First-principles data

compound & case & theory & remark & result \\
\hline
acid hydrolysis of the Si–O bond in the low-k organosilicate cluster model Si(CH₃)F₂-OSiH₃ by aqueous H₃O⁺ & 3 further explicit waters, etchant at 1 mol/L, associative path & PBE0-D3(BJ)/SMD//B3LYP-D4 & this method missed its lab check; in ωB97M-V/SMD it lies below a neighboring minimum, so is no barrier from that side; probably too high, as the hydronium must stay beside the bond & Gibbs free energy of the first transition state (Si-O bond formation) relative to the separated reactants at 25 °C 87.1 kJ mol⁻¹; TS3 free energy vs. free reactants (H transfer with Si-O bond rupture, 25 °C) 85.1 kJ mol⁻¹ \\
the transition state of the gas-phase protolysis Pt(MeCp)(CH3)3 + CH3C(O)OH → Pt(CH3C(O)O)(MeCp)(CH3)2 + CH4 & singlet path & ωB97X-D3(BJ) & - & interatomic distance R(Pt-C) of the cleaving bond 2.30 Å; bond order (Mayer) of the Pt–C bond undergoing cleavage 0.48; interatomic distance R(H-O) of the cleaving bond 1.27 Å; bond order (Mayer) of the H–O bond undergoing cleavage 0.42; Pt-O distance (forming bond) 2.17 Å; MBO of the forming Pt–O bond 0.36 \\